According to DFT (r2SCAN), ScNi3Ge2 (P63/mmc) has a width of the photon-energy range with hyperbolic dispersion of 0.00 eV and a mean imaginary dielectric constant ε₂ due to interband transitions at wavelengths of 800 to 2500 nm of 35. According to r2SCAN+rVV10, C6H16N2O10Te2V2 (P-1) has a bulk/shear modulus ratio of 1.86, a longitudinal sound velocity v_L of 4.26 km s⁻¹, a transverse acoustic velocity of 2.38 km s⁻¹, an average elastic wave velocity v_m of 2.65 km s⁻¹, a Debye temperature T_D of 369 K and a minimal lattice thermal conductivity (k_min) of 1.1 W/(m K). At the r2SCAN+rVV10 level, NaBi2USe6 (R3) shows a magnitude of m_s(U) with SOC of 1.20 Bohr magnetons and a net spin moment with SOC of 0.94 μB per formula unit. According to r2SCAN+rVV10, PdMo6Te6 (C2) has an electric field gradient V_zz at Pd of -2.23 ×10²¹ V/m², a η_Q(Pd) of 0.07, a magnitude of the Pd quadrupole coupling constant of 35.6 MHz and a highest-frequency Pd NQR line of 10.7 MHz. At the r2SCAN+rVV10 level, C3H10CdCl3N (Pnma) shows an incompressibility of 16 GPa. At the hybrid DFT (HSE06) level, NiPd7Pt4 (P-3m1) shows a theoretical bandgap of 0.00 eV. According to DFT (r2SCAN), LiBaHg2F8 (P-1) has a theoretical band gap with SOC of 0.00 eV. According to r2SCAN+rVV10, Ba2Ca2Sb2O (I4/mmm) has an effective mass of electrons of 0.21 m0. At the r2SCAN+rVV10 level, CuP10 (P-1) shows a hole effective mass m_h* at 18° from the b* axis of 0.56 m0, a hole mass m_h at 5 degrees from [10−1] of 2.2 m0 and an effective mass of holes at 31° to the a-axis of 27 m0. At the DFT (r2SCAN) level, La5Mg4Ga4 (I4/m) shows an avg. Bader charge (La) of 1.04 e, an avg. Bader charge (Mg) of 1.17 e and an avg. Bader charge (Ga) of -2.47 e. According to r2SCAN+SOC, Ba3RhO6 (C2/m) has a magnetocrystalline anisotropy K of 0.11 MJ/m³ and a magnetocrystalline energy of 0.12 meV per magnetic atom. According to r2SCAN+rVV10, CsCuHfTe2Se (P21/m) has an avg. Bader charge (Cs) of 0.77 e, an avg. Bader charge (Cu) of 0.18 e, an avg. Bader charge (Hf) of 1.96 e, an avg. Bader charge (Te) of -0.87 e and an avg. Bader charge (Se) of -1.17 e. At the r2SCAN+U level, Ba3YU2O9 (Cm) shows a conduction-band density-of-states effective mass of 11 m0, an effective density of states in the conduction band at 300 K of 9.7e+20 cm^-3, a separation between the lowest conduction band and the next one of the same spin of 0.00 eV, an effective mass (holes) of 23 m0, a valence-band density-of-states effective mass of 13 m0 and a 300 K effective density of valence-band states N_V of 1.1e+21 cm^-3. According to DFT (r2SCAN), Ca5Zn4Ga (P4/mmm) has an electric field gradient V_zz at Ga of -2.24 ×10²¹ V/m², a η_Q(Ga) of 0.00, a magnitude of the Ga quadrupole coupling constant of 9.24 MHz and a highest-frequency Ga NQR line of 4.62 MHz. According to DFT (r2SCAN), Sr2Cu4GaGe3 (P-4m2) has a C11 of 145 GPa, a C12 of 26.2 GPa, a C13 of 61.9 GPa, a C33 of 121 GPa, a C44 of 50.0 GPa and a C66 of 35.1 GPa. At the r2SCAN+rVV10 level, In2GaSe4 (I-42m) shows a Bader volume averaged over In sites of 22.5 Å^3, a Bader volume averaged over Ga sites of 14.7 Å^3 and a Bader volume averaged over Se sites of 35.0 Å^3. According to DFT (r2SCAN), TlAs3O8 (P-3) has a closest As–O contact distance of 1.63 Å and a closest Tl–O contact distance of 2.98 Å. At the DFT (r2SCAN) level, VCr2Mn3 (P4/mmm) shows a logarithmic volume derivative of the magnetic moment of 0.96 and a K of 92.3 GPa. At the DFT (r2SCAN) level, Mg3CoPd2In3 (P-62m) shows a magnitude of the Co quadrupole coupling constant of 75.2 MHz, a highest-frequency Co NQR line of 16.1 MHz, an electric field gradient V_zz at Pd of -0.40 ×10²¹ V/m², a η_Q(Pd) of 0.73, a magnitude of the Pd quadrupole coupling constant of 6.39 MHz and a highest-frequency Pd NQR line of 1.77 MHz. According to DFT (r2SCAN), BaSn(AsO4)2 (P-3) has a Bader volume averaged over Ba sites of 25.2 Å^3, a Bader volume averaged over Sn sites of 9.6 Å^3, a Bader volume averaged over As sites of 7.8 Å^3 and a Bader volume averaged over O sites of 15.8 Å^3. According to DFT (r2SCAN), Y4Mg5Co2 (P2/m) (remark: metallic, and in good metals electrons carry most of the heat) has a bulk/shear modulus ratio of 2.59, a longitudinal sound velocity v_L of 4.25 km s⁻¹, a transverse acoustic velocity of 2.14 km s⁻¹, an average elastic wave velocity v_m of 2.40 km s⁻¹, a Debye temperature T_D of 246 K and a minimal lattice thermal conductivity (k_min) of 0.56 W/(m K). According to r2SCAN+U, nickel metavanadate (NiV2O6) (P42/mnm) has a Bader volume averaged over Ni sites of 8.3 Å^3, a Bader volume averaged over V sites of 6.1 Å^3 and a Bader volume averaged over O sites of 11.3 Å^3. At the DFT (r2SCAN) level, Sr2Cu2Ag (Immm) shows an electric field gradient V_zz at Sr of 3.59 ×10²¹ V/m², a η_Q(Sr) of 0.85, a magnitude of the Sr quadrupole coupling constant of 26.4 MHz, a highest-frequency Sr NQR line of 4.14 MHz, an electric field gradient V_zz at Cu of 5.21 ×10²¹ V/m² and a η_Q(Cu) of 0.43. At the DFT (r2SCAN) level, Cu2HgSiTeS3 (Cm) shows a hydrostatic pressure coefficient of the energy gap of 37.0 meV/GPa, a theoretical dE_g/d ln V of -2.55 eV, a theoretical rate of change of the minimum vertical gap with the natural logarithm of volume of -2.45 eV and a K of 68.7 GPa. At the DFT (r2SCAN) level, BaCu2Sb2 (I4/mmm) shows a L* value of 76, a CIE 1976 a* coordinate of -1, a color parameter b* of 7 and a CIELAB chroma C* of 7. According to DFT (r2SCAN), CuPtAsS2 (Cmc21) has a σ_abs/V for a small spherical nanoparticle in water at λ = 400–700 nm of 13 μm²/μm³ and a σ_abs/V for a small spherical nanoparticle in water at λ = 700–1350 nm of 3.6 μm²/μm³. According to r2SCAN+rVV10, C6H3I3 (P212121) has a closest C–H contact distance of 1.08 Å, a NN C–C separation of 1.39 Å and a closest C–I contact distance of 2.10 Å. Experiment gives BiNbO4 (phase not stated) a density of 7.297 g/cm³ (from XRD lattice parameters). At the DFT (r2SCAN) level, bismuth niobate (BiNbO4) (I41/a) shows a hull distance of 25 meV/atom, an energy of cohesion of 5.63 eV per atom, a density of 7.56 g/cc and a formation energy with SOC of -2.185 eV per atom. At the r2SCAN shifted to the HSE06 gap level, SrSnIrO6 (P-31c) shows a static index of refraction (electronic only) of 2.30, an electronic part of the relative permittivity (ε_el) of 5.31, a refractive index at 589 nm of 2.92, a zero-frequency electronic birefringence Δn(0) of 0.292, a Δn(589 nm) of 0.965 and an optical absorption edge at 1 μm⁻¹ (direct transitions only) of 2.05 eV. According to r2SCAN+rVV10, CuH10As4O16 (P-1) has a conduction-band density-of-states effective mass of 12 m0, an effective density of states in the conduction band at 300 K of 1.1e+21 cm^-3, a separation between the lowest conduction band and the next one of the same spin of 1.51 eV, a valence-band density-of-states effective mass of 18 m0, a 300 K effective density of valence-band states N_V of 1.9e+21 cm^-3 and a separation of the two highest valence bands in the VBM spin channel of 0.15 eV. According to DFT (r2SCAN), RbPtSi (Cmce) has a L* value of 73, a CIE 1976 a* coordinate of 2, a color parameter b* of 8 and a CIELAB chroma C* of 9. At the r2SCAN+U level, Na2CaFeCl6 (P1) shows an effective mass of electrons of 21.00 m0.